When an isolated Sb atom in bulk Ag subjected to −1 GPa at 390 °C is calculated with PBEsol barriers and modes in the five-frequency model (remark: positive pressure is hydrostatic tension), the log10 of the solute's D in cm²/s is -14.45.